According to RPBE//rev-vdW-DF2, the reaction SiHCl3* → SiCl3* + H* on Si-terminated MnP-type RhSi(011) (axes b < a < c) precovered with 3.8 CH2CHCH2 per nm² (in-plane cell area 1.58 nm²) (remark: the layer has a lower arrangement that the search missed; the layer rearranges into a higher form than its reference, and a lower one may exist; any barrier to entering the layer is left out; further bonds break past the saddle) has an apparent activation energy relative to the gas-phase reactant of 0.51 eV.
At the RPBE//rev-vdW-DF2 level, the reaction Ru(tmm)(CO)3* → Ru(CH2C(CH)CH2)(CO)3* + H* on Ru(10-15) precovered with 8.9 O per nm² (1.69 nm² cell, tmm: trimethylenemethane) (remark: the layer has a lower arrangement that the search missed; the layer rearranges into a higher form than its reference, and a lower one may exist; the search may have missed a lower arrangement of the layer; the barrier may be too low, as DFT didn't follow the whole path) shows an apparent activation energy relative to the gas-phase reactant of 1.28 eV and a change in transition-state energy from the clean surface, with both energies relative to the gas of 2.67 eV.
At the RPBE//rev-vdW-DF2 level, the reaction SiH2Cl2* → SiH2Cl* + Cl* on Ru/Si-terminated CsCl-type RuSi(110) precovered with 12.3 O per nm² (0.97 nm² cell) (remark: the layer has a lower arrangement that the search missed; the surface itself rearranges; the layer rearranges into a higher form than its reference, and a lower one may exist; the search may have missed a lower arrangement of the layer; may include a further rebuilding of the surface; only an estimate, as no saddle converged) shows an apparent activation energy relative to the gas-phase reactant of 3.00 eV.
According to optB88-vdW//rev-vdW-DF2, the reaction SiCl3N(C(CH3)(NCH(CH3)2))(CH(CH3)2)* → SiCl2N(C(CH3)(NCH(CH3)2))(CH(CH3)2)* + Cl* on Ni/Si-terminated NiSi(010) (axes b < a < c) (remark: the same calculation in rev-vdW-DF2 missed its lab check) has an apparent activation energy relative to the gas-phase reactant of -0.84 eV.
At the optB88-vdW//rev-vdW-DF2 level, the elementary step CH3CH2OH* → CH3CH2O* + H* on EtCp-covered Mo(110) (2.3 EtCp nm⁻²) (in-plane cell area 1.75 nm²) (remark: the same calculation in rev-vdW-DF2 missed its lab check on clean surfaces' barriers; any barrier to entering the layer is left out) shows an apparent activation energy relative to the gas-phase reactant of -0.45 eV.
At the optB88-vdW//rev-vdW-DF2 level, the reaction Sc(Me-amd)Cp2* → ScCp2* + Me-amd* on Sc/Si-terminated ScSi(010) (axes c < a < b) (Me-amd: N,N'-dimethylacetamidinate) (remark: the same calculation in rev-vdW-DF2 missed its lab check) shows an apparent activation energy relative to the gas-phase reactant of -1.95 eV.
According to RPBE//rev-vdW-DF2, NbBr5* dissociation into NbBr4* and Br* on Si-terminated NbSi2(10-12) with 7.8 preadsorbed Cl atoms per nm² (in-plane cell area 1.53 nm²) (remark: the layer has a lower arrangement that the search missed; the surface itself rearranges; the layer rearranges into a higher form than its reference, and a lower one may exist; any barrier to entering the layer is left out) has an apparent activation energy relative to the gas-phase reactant of 1.84 eV.
According to r²SCAN+rVV10//rev-vdW-DF2, the reaction Ti(CH3)2Cp2* → Ti(CH2)(CH3)Cp2* + H* on Si-terminated C54-TiSi2(111) precovered with 5.5 I per nm² (in-plane cell area 1.82 nm²) (remark: the same calculation in rev-vdW-DF2 missed its lab check on clean surfaces' barriers; the layer rearranges into a higher form than its reference, and a lower one may exist) has an apparent activation energy relative to the gas-phase reactant of 0.69 eV and a change in transition-state energy from the clean surface, with both energies relative to the gas of 0.92 eV.
According to r²SCAN+rVV10//rev-vdW-DF2, the reaction HCHO* → CH2* + O* on Ir(111) precovered with 1.9 (EtCp) per nm² (1.61 nm² cell) (remark: the same calculation in rev-vdW-DF2 missed its lab check on clean surfaces' barriers; any barrier to entering the layer is left out) has an apparent activation energy relative to the gas-phase reactant of -0.25 eV.
At the r²SCAN+rVV10//rev-vdW-DF2 level, the reaction Cu(P(CH3)3)(acac)* → Cu(CH3C(O)CHC(CH2)O)(P(CH3)3)* + H* on Al-terminated θ-CuAl2(001) precovered with 15.9 Al per nm² (1.83 nm² cell, acac: acetylacetonate) (remark: the same calculation in rev-vdW-DF2 missed its lab check on clean surfaces' barriers; the surface itself rearranges) shows an apparent activation energy relative to the gas-phase reactant of -1.97 eV.
At the optB88-vdW//rev-vdW-DF2 level, CH3CH2OH(ad) → CH2CH2OH(ad) + H(ad) on Cp/Rh(111) (Cp precoverage 1.9 × 10¹⁴ cm⁻²) (in-plane cell area 1.57 nm²) (remark: the same calculation in rev-vdW-DF2 missed its lab check on clean surfaces' barriers; any barrier to entering the layer is left out) shows an apparent activation energy relative to the gas-phase reactant of 0.11 eV.
At the RPBE//rev-vdW-DF2 level, the reaction SiClF3* → SiF3* + Cl* on Si-terminated ZrSi2(021) (axes c < a < b) (remark: DFT didn't follow the whole path) shows an apparent activation energy relative to the gas-phase reactant of 1.23 eV.
According to RPBE//rev-vdW-DF2, the decomposition of SiHCl3* to SiHCl2* + Cl* over Co/Si-terminated CoSi(100) in the presence of coadsorbed CH2CHCH2 (3.4 nm⁻²) (in-plane cell area 1.17 nm²) (remark: the barrier may be too high, as the path starts above the reactants' lowest state; the layer rearranges into a higher form than its reference, and a lower one may exist; the barrier may be too low, as DFT didn't follow the whole path) has an apparent activation energy relative to the gas-phase reactant of 1.84 eV and a change in transition-state energy from the clean surface, with both energies relative to the gas of 1.72 eV.
According to optB88-vdW//rev-vdW-DF2, the surface reaction SiH3N(CH3)2* → SiH2N(CH3)2* + H* on silicon-terminated TaSi2(10-12) precovered with 7.9 CH3/nm² (in-plane cell area 1.53 nm²) (remark: the same calculation in rev-vdW-DF2 missed its lab check on clean surfaces' barriers; the layer has a lower arrangement that the search missed; the surface itself rearranges) has an apparent activation energy relative to the gas-phase reactant of 0.45 eV.
At the rev-vdW-DF2 level, Al(CH3)2(Cp)* ⟶ Al(CH3)2* + (Cp)* on Al/Ru-terminated RuAl (110) (remark: this method missed its lab check; further bonds break past the saddle) shows an apparent activation energy relative to the gas-phase reactant of -2.61 eV.
At the rev-vdW-DF2 level, *SiI2 → *SiI + *I on the Co/Si-terminated CoSi2(110) facet (remark: this method missed its lab check) shows an apparent activation energy relative to the gas-phase reactant of -2.40 eV.
At the RPBE//rev-vdW-DF2 level, the reaction IrCl(CO)3* → IrCl(CO)2* + CO* on Si-terminated IrSi(011) (axes b < a < c) precovered with 7.6 CH3 per nm² (in-plane cell area 1.57 nm²) (remark: the layer rearranges into a higher form than its reference, and a lower one may exist; any barrier to entering the layer is left out) shows an apparent activation energy relative to the gas-phase reactant of 2.97 eV.
According to RPBE//rev-vdW-DF2, the reaction SiH3N(CH3)2* → N(CH3)2* + SiH3* on Si-terminated PtSi(011) (axes b < a < c) precovered with 6.3 Cl per nm² (in-plane cell area 1.58 nm²) (remark: the surface itself rearranges) has an apparent activation energy relative to the gas-phase reactant of 2.63 eV.
According to optB88-vdW//rev-vdW-DF2, the reaction HN(CH3)2* → N(CH3)2* + H* on Al-terminated γ-TiAl(110) precovered with 8.8 C per nm² (in-plane cell area 1.37 nm²) (remark: the same calculation in rev-vdW-DF2 missed its lab check on clean surfaces' barriers; the layer has a lower arrangement that the search missed; the surface itself rearranges; counts from the reactant's rearranged layer; may include a further rebuilding of the surface; the layer is metastable; any barrier to entering the layer is left out) has an apparent activation energy relative to the gas-phase reactant of -1.32 eV.
According to rev-vdW-DF2, the decomposition of Al(CH3)3* to Al(CH3)2* + CH3* on Cl-covered Al/Ir-terminated IrAl(110) at 7.8 Cl/nm² (in-plane cell area 1.02 nm²) (remark: this method missed its lab check on clean surfaces' barriers; the layer rearranges into a higher form than its reference, and a lower one may exist; any barrier to entering the layer is left out; only an estimate, as no saddle converged) has an apparent activation energy relative to the gas-phase reactant of -0.51 eV.
At the RPBE//rev-vdW-DF2 level, *SiCl3N(CH3)2 → *SiCl2N(CH3)2 + *Cl on the Si/Ti-terminated Ti5Si3(0001) facet (remark: the program warned about an electronic state; the saddle is mainly another motion than the bond's breaking; the top lies below the separated reactants or products) shows an apparent activation energy relative to the gas-phase reactant of 0.25 eV.
At the optB88-vdW//rev-vdW-DF2 level, the reaction Mo(N(CH3)2)4* → Mo(CH3NCH2)(N(CH3)2)3* + H* on Si-terminated tetragonal MoSi2(112) precovered with 4.8 H per nm² (in-plane cell area 1.65 nm²) (remark: the same calculation in rev-vdW-DF2 missed its lab check on clean surfaces' barriers; the surface itself rearranges; any barrier to entering the layer is left out) shows an apparent activation energy relative to the gas-phase reactant of -2.18 eV.
At the r²SCAN+rVV10//rev-vdW-DF2 level, the reaction Al(CH3CH(CH2)CH3)3* → Al(CH3CH(CH2)CH3)2* + CH3CH(CH2)CH3* on Al/Sc-terminated Al3Sc(111) precovered with 2.5 (Cp) per nm² (in-plane cell area 2.03 nm²) (remark: the same calculation in rev-vdW-DF2 missed its lab check on clean surfaces' barriers; the surface itself rearranges; any barrier to entering the layer is left out) shows an apparent activation energy relative to the gas-phase reactant of -0.24 eV.
According to RPBE//rev-vdW-DF2, surface decomposition of SiF3CH3* to SiF2CH3* + F* on the Si termination of Mo5Si3(110) has an apparent activation energy relative to the gas-phase reactant of 1.37 eV.
At the r²SCAN+rVV10//rev-vdW-DF2 level, the surface reaction MoI4* → MoI3* + I* on silicon-terminated Mo3Si(110) precovered with 3.7 N(CH3)2/nm² (in-plane cell area 1.35 nm²) (remark: the same calculation in rev-vdW-DF2 missed its lab check on clean surfaces' barriers; the barrier may be too high, as the path starts above the reactants' lowest state; the layer rearranges into a higher form than its reference, and a lower one may exist; the search may have missed a lower arrangement of the layer; any barrier to entering the layer is left out) shows an apparent activation energy relative to the gas-phase reactant of -0.55 eV.
At the optB88-vdW//rev-vdW-DF2 level, the reaction Ti(N(CH3)2)2Cl2* → Ti(N(CH3)2)2Cl* + Cl* on Al-terminated Al3Ti(110) precovered with 2.9 CH3CH(CH2)CH3 per nm² (in-plane cell area 1.4 nm²) (remark: the same calculation in rev-vdW-DF2 missed its lab check on clean surfaces' barriers; the barrier may be too high, as the path starts above the reactants' lowest state; the layer rearranges into a higher form than its reference, and a lower one may exist; the search may have missed a lower arrangement of the layer) shows an apparent activation energy relative to the gas-phase reactant of -0.59 eV and a change in transition-state energy from the clean surface, with both energies relative to the gas of 1.12 eV.
At the rev-vdW-DF2 level, the surface reaction SiH3Cl* → SiH3* + Cl* on silicon-terminated NiSi2(111) precovered with 1.7 PF3/nm² (in-plane cell area 1.15 nm²) (remark: this method missed its lab check on clean surfaces' barriers; any barrier to entering the layer is left out; only an estimate, as no saddle converged) shows an apparent activation energy relative to the gas-phase reactant of 0.11 eV.